DFT results

gas-phase dissociative electron attachment e⁻ + SiMe2(OSiH3) → SiMe2 + SiH3O⁻ by ωB97M-V//ωB97X-D3(BJ) (remark: not checked against measurements) → thermochemical threshold Eth(0 K) 1.22 eV
reaction CH2=CF(g) + e⁻ → CH2C⁻(g) + F(g), parent molecule: 1-fluorovinyl radical by B2GP-PLYP-D3(BJ)//ωB97X-D3(BJ) (remark: not checked against measurements) → thermochemical threshold Eth(0 K) 3.38 eV
reaction CrOCl3(g) + e⁻ → CrOCl2(g) + Cl⁻(g) by r2SCAN-D4//ωB97X-D3(BJ) (remark: not checked against measurements) → thermochemical threshold Eth(0 K) -0.84 eV
gas-phase electron-impact dissociative ionization TiBr3 + e⁻ → Br⁺ + TiBr2 + 2e⁻ by B2GP-PLYP-D3(BJ)//ωB97X-D3(BJ) (remark: not checked against measurements) → thermochemical threshold Eth(0 K) 15.48 eV
gas-phase dissociative electron attachment e⁻ + Ir(allyl)(CO)2 → Ir(CO)2⁻ + allyl by ωB97M-V//ωB97X-D3(BJ) (remark: not checked against measurements; far from the other functionals) → thermochemical threshold Eth(0 K) 1.73 eV
gas-phase dissociative electron attachment e⁻ + YCl3(SMe2) → YCl2(SMe2)⁻ (as loosely held pieces) + Cl by ωB97M-V//ωB97X-D3(BJ) (remark: not checked against measurements; a ground state's spin is unsure) → thermochemical threshold Eth(0 K) 4.80 eV
gas-phase ion-pair formation e⁻ + ZrEtCl2 → ZrEtCl⁺ + Cl⁻ + e⁻ by B2GP-PLYP-D3(BJ)//ωB97X-D3(BJ) (remark: not checked against measurements) → thermochemical threshold Eth(0 K) 8.20 eV
reaction SiFClI2(g) + e⁻ → SiFI2(g) + Cl⁻(g) by CCSD(T)//ωB97X-D3(BJ) (remark: not checked against measurements) → thermochemical threshold Eth(0 K) 1.01 eV